Computed values

Formula	Functional	Remark	Reaction energy (each species adsorbed separately) [eV]
the reaction CH3C(CH3)NH* → CH3C(CH3)N* + H* on Mo(321)	rev-vdW-DF2	not checked against measurements	-0.74